Computed values

rev-vdW-DF2 run on Zn substituting for one Si atom at a depth of 3.1 Å in Si-terminated C54 TiSi₂(111), a < b < c setting (remark: this method missed its lab check on pure metals; the clean surface is partly reconstructed) finished: substitution energy (Zn taken from solid Zn, Si returned to solid Si) = 0.78 eV, segregation energy (from the like site 4.4 Å deep, negative if this site is favored) = -0.11 eV